Computed values

bond scission of adsorbed CH$_{3}$NHCCH$_{2}$ that gives CH$_{2}$CNHCH$_{2}$* and H* on ruthenium (0001); rev-vdW-DF2; C-H bond length in the transition state (breaking bond): 1.48 Å; magnitude of the TS imaginary frequency with the slab atoms held fixed: 981 1/cm; q$_{ads}$(TS), net Bader charge: -0.45 e; ZPVE correction to the forward barrier height: -0.17 eV